compound  symmetry  system  theory  remark  total energy per 4-atom cell referenced to the spin configuration whose moments reach 0.15 μB and add up to 0.31 μB [eV]
HfAl3  I4/mmm  free-standing 0.47 nm diameter [100] nanowire, D022 (TiAl3-type), Al3Hf, 4 atoms/period, alternative spin-polarized solution, maximum atomic moment 0.26 μB, total moment 0.42 μB  r2SCAN meta-GGA  magnetic here, unlike the bulk, perhaps spuriously; functionals differ widely on its moments  -0.003